{"formula": "Ru", "sg": "P6₃/mmc", "case": "Si-H pair (Si on Ru's site and interstitial H), 96-site supercell, pair separation 2.14 Å, 4 common host neighbors, H coordinated by 5 Ru", "xc": "PBEsol on rescaled r²SCAN geometries", "remark": "not checked against measurements", "binding energy (positive if they attract) [eV]": -0.225}
{"formula": "wurtzite GaN", "sg": "P63mc", "case": "In on Ga's site next to interstitial F, charge 0, spin 1/2, about C1 symmetry", "xc": "DD-PBE0 on HSE06 geometries", "remark": "this charge is never the stable one", "net spin on all the F atoms [electrons]": 0.07, "net spin on all the Ga atoms [electrons]": 0.00, "net spin on all the In atoms [electrons]": 0.00, "net spin on all the N atoms [electrons]": 0.93}
{"formula": "MoSi2", "sg": "I4/mmm", "case": "O migration by the interstitial mechanism", "xc": "RPBE on rescaled r²SCAN geometries", "remark": "not checked against measurements", "migration barrier for diffusion within the (001) plane (without zero-point energy) [eV]": 0.85, "migration barrier for diffusion within the (001) plane (with zero-point energy from r2SCAN) [eV]": 0.82}
{"formula": "Mo-site-doped 2H-MoTe₂ (P63/mmc) with an atomic ratio Zr/(Mo + Zr) of 4.17% (5.4×10²⁰ cm⁻³)", "case": "bulk layered crystal, periodic array of neutral dopants, at the undoped r2SCAN+rVV10 lattice, site symmetry mm2", "xc": "r²SCAN+rVV10", "remark": "not checked against measurements; another form is close in energy, and other methods may prefer it", "mean linear lattice strain if the cell were freed [%]": 0.234, "lattice strain along c if the cell were freed [%]": -0.164, "lattice strain perpendicular to c if the cell were freed [%]": 0.433, "linear lattice strain per dopant density [Å³]": 4.32, "calculated change in the band gap from the dopants' lattice strain alone [eV]": -0.020}